Simulation summary

gas-phase reaction AlH2(NiPr2) → AlH3 + iPrN=CMe2 by PBE0-D3(BJ) (remark: not checked against measurements; the saddle lies below the separated products) → activation enthalpy at 298 K (one step) 116.4 kJ/mol, activation entropy at 298 K and 1 bar (one step) -7 J/(mol K)
gas-phase reaction AlH2(iPr) → AlH2 + iPr by CCSD(T)//PBE0-D3(BJ) (remark: not checked against measurements) → bond dissociation enthalpy at 298 K 299.2 kJ/mol
gas-phase dissociative electron attachment e⁻ + InCl2(NMe2) → InCl2 + NMe2⁻ by ωB97M-V//ωB97X-D3(BJ) (remark: not checked against measurements) → thermochemical threshold energy at 0 K 1.90 eV
hydroxylated tetragonal SrTiO3(001), SrO-ended, with 3.3 OH that bridge two Sr and 3.3 lattice OH per nm², band of the bend of OH bonded to two Sr and Ti (the lower in wavenumber of 2 such; 4 modes per cell), A_cell = 1.2 nm² by r2SCAN+rVV10 (remark: such values missed their lab check in r2SCAN+rVV10; the real surface's full reconstruction is left out) → harmonic wavenumber (intensity-weighted mean) 1072 cm-1, harmonic wavenumber with D in place of H 767 cm-1
zinc-blende GaSb [F-43m, no. 216], RTA solution of the Boltzmann transport equation at 300 K by PBEsol (partly with r2SCAN force constants) + Boltzmann transport (3- and 4-phonon and isotope scattering) (remark: the host's gap nearly or wholly closes in this functional) → phonon frequency (below which 10% of the heat is carried) 0.40 THz, phonon frequency (below which 50% of the heat is carried) 1.1 THz, phonon frequency (below which 90% of the heat is carried) 2.2 THz
Si(100)-p(2×2) (clean, buckled dimers), O atom (bonded to C, and to Si of the surface; O-C 1.20 Å, O-surface Si 1.95 Å) of intact adsorbed Cr(CO)6, adsorbate coverage of 0.85 per nm² by HSE06 ΔSCF on r2SCAN+rVV10 geometries (remark: its lab check passed, but had no case like this; less sure, as electrons probably drifted into a level that the hole pulls down) → core-level O 1s binding energy (from the vacuum level of the adsorbate-free surface, calibrated to one measured line) 538.71 eV
product-side complex on the gas-phase ligand-exchange pathway from WCl5 + Si2H6 to WHCl4 + SiH3SiH2Cl, multiplicity: doublet by PBE0-D3(BJ)//ωB97X-D3(BJ) (remark: not checked against measurements; strong spin-orbit coupling is left out) → enthalpy at 298 K relative to the separated reactants -24.8 kJ/mol
one W atom on free-standing monolayer 1H-NbS2 with one S vacancy in the upper face, at its deepest site by rev-vdW-DF2 (remark: a lower state that displaces an atom of the sheet isn't counted) → height above the sheet's mid-plane 1.26 Å, Bader charge of W 0.67 e, Hirshfeld moment of W 0.17 μB, net spin moment 0.35 μB, shortest W-S distance 2.38 Å, shortest W-Nb distance 2.56 Å
gas-phase reaction Al(CH3)BrCl → AlBrCl + CH3 by r2SCAN-D4//PBE0-D3(BJ) (remark: not checked against measurements) → reaction enthalpy at 298 K 319.4 kJ/mol
low-cristobalite SiO2(101) (single-silanol coverage: 4.9 nm⁻²), band of the antisymmetric N-C stretch of CH3 bonded to N (mixed with the rock of CH3 bonded to N; the higher in wavenumber of 2 such; one mode per cell) at the reacting site after the step O-H* + HfCp(NMe2)3 → O-Hf(C5H5)(NMe2)2* + HNMe2, A_cell = 1.6 nm² by rev-vdW-DF2 (remark: the product may have lower forms) → mean length of the stretching bonds 1.454 Å
amorphous HfSiO4 with one added Co atom, Fermi energy at midgap by PBEsol on r2SCAN geometries (remark: not checked against measurements; a learned potential made the glass) → most stable charge state 1 e
clean copper (111) surface, reaction Hf(OiPr)4 → C12H27HfO4* + H* (by C-H scission; Hf(OiPr)4 = tetraisopropoxohafnium) at a full inhibitor layer of aniline (bound by aniline → C6H6N* + ½ H2; 5.4 per nm²), slab cell with a surface area of 1.48 nm² by optB88-vdW//r2SCAN+rVV10 (remark: not checked against measurements; a surface atom is drawn up, over an unknown barrier; the inhibitors move aside, over an unknown barrier) → reaction energy (from the separated reactants to the adsorbed products) 0.96 eV
clean C54 TiSi2(001) surface, surface Ti atom (bonded to 7 Si, and to Cl of the adsorbate; 0.1 Å above the adsorbate-free surface's top heavy atom) beside reacted AlCl3 (inserted into a surface bond), adsorbate coverage of 0.64 per nm² by r2SCAN+rVV10 (remark: the thin slab distorts; the surface is metastable, as it has a lower form; other products may be lower) → shortest bond length Ti-Si 2.56 Å, longest bond length Ti-Si 2.86 Å, bond length Ti-Cl (to the adsorbate) 2.51 Å
TiN(111), with a full layer of NH in the places of the next N, reaction N-H* + Ru(EtCp)2 → N-Ru(EtCp)* + EtCpH (Ru(EtCp)2 = bis(ethylcyclopentadienyl)ruthenium), 0.93 nm² cell by rev-vdW-DF2//r2SCAN+rVV10 (remark: not checked against measurements; the gaseous product is hardly bound there) → reaction energy (from the separated reactants to the adsorbed products) 1.18 eV
one Ti atom on defect-free freestanding single-layer 1T-HfS2 by HSE06+rVV10 on r2SCAN+rVV10 geometries (remark: the same calculation in r2SCAN+rVV10 missed its lab check; may not be converged) → binding energy (at its deepest site, against the free atom, positive if bound) 3.79 eV, energy relative to the free atom (at the transition state for passing through) -0.43 eV
bare RuAl(110), C atom (bonded to 2 H and C, and to 2 Ru of the surface; one of 2 alike) of intact adsorbed (2,4-dimethylpentadienyl)(ethylcyclopentadienyl)ruthenium, coverage 1.00 per nm² by RPBE ΔSCF on r2SCAN+rVV10 geometries (remark: its lab check passed, but had no case like this; partly dissociated, with a bond stretched by over 18%) → core-level C 1s binding energy (from the Fermi level, calibrated to one measured line) 284.22 eV
transition state for WF6 + SiH(NH2)3 → WHF5 + SiF(NH2)3 in the gas phase, singlet path; second reactant: a molecular model of a hydride on nitride; surface modeled: silicon nitride by ωB97X-D3(BJ) → W-F distance (breaking bond) 2.01 Å, W-F Mayer bond order (breaking bond) 0.64, Si-H distance (breaking bond) 1.63 Å, Si-H Mayer bond order (breaking bond) 0.44, W-H distance (forming bond) 1.82 Å, W-H Mayer bond order (forming bond) 0.49
InGaZnO4 (amorphous), In atom (bonded to 5 O; 3.04 Å from the defect) at an O vacancy holding one H (charge +1; as H on metal; the missing O was bonded to 1 In, 1 Ga and 2 Zn; nearest metals Ga at 2.0 Å, Zn at 2.2 Å, Zn at 2.4 Å, In at 3.0 Å and Ga at 3.1 Å) by HSE06 on r2SCAN geometries (remark: such values missed their lab check, which had only other elements; a learned potential made the glass) → quadrupole coupling C_Q of ¹¹⁵In -194 MHz
process ZrCl3Br(g) + e⁻ → ZrCl3(g) + Br⁺(g) + 2e⁻ by PBE0-D3(BJ)//ωB97X-D3(BJ) (remark: not checked against measurements) → thermochemical threshold energy at 0 K 15.96 eV
the reaction BH* → B* + H* on Mo(110) precovered with 10.7 F per nm², 1.12 nm² cell by harmonic transition-state theory on rev-vdW-DF2 (remark: this method missed its lab check on clean surfaces' barriers; the layer has a lower arrangement that the search missed; the barrier may be too high, as the path starts above the reactants' lowest state) → log10 of the backward rate constant in s⁻¹ (300 °C, per site at unit coverages) 9.0
the reaction Rh(Cp)* + O* → Rh* + cyclo[CH(O)CHCHCHCH]* on Rh(211) by harmonic transition-state theory on optB88-vdW//rev-vdW-DF2 (remark: the same calculation in rev-vdW-DF2 missed its lab check on barriers; the saddle is only one stage's, and another may be higher; a much lower path may exist; DFT didn't follow the whole path) → log10 of the forward rate constant in s⁻¹ (200 °C, per site at unit coverages) -10.6, log10 of the forward rate constant in s⁻¹ (300 °C, per site at unit coverages) -6.4, log10 of the forward rate constant in s⁻¹ (400 °C, per site at unit coverages) -3.5, log10 of the backward rate constant in s⁻¹ (300 °C, per site at unit coverages) 3.2
isolated neutral Ca–Hg atom pair, lowest-energy electronic solution found, classical scattering integral over the repulsive part of the pair potential, energy as E_CM by scalar-relativistic PBE0 (remark: not checked against measurements) → momentum-transfer cross section (at 100 eV) 4.66 Å², momentum-transfer cross section (at 300 eV) 2.85 Å², momentum-transfer cross section (at 1000 eV) 1.57 Å², momentum-transfer cross section (at 3000 eV) 0.822 Å²
decomposition of surface-bound SiF3N(CH3)2 to surface-bound N(CH3)2 and SiF3 on silicon-terminated CoSi2(111) by rev-vdW-DF2 (remark: this method missed its lab check; only an estimate, as no saddle converged) → activation barrier from the adsorbed reactant 1.01 eV, energy of the transition state relative to the gas-phase reactant 0.48 eV
P21/c monoclinic phase of ZrO2 with Mn dopants at 9.38% of cation sites and charge-neutralizing O vacancies at 4.69% of sites, unstressed, disorder represented by a single Zr29Mn3O61 quasirandom cell by DFT-PBEsol (remark: not checked against measurements; a more distorted form of the stress-free polar phase is lower) → energy relative to the polar Pca21 phase -40.5 meV per formula unit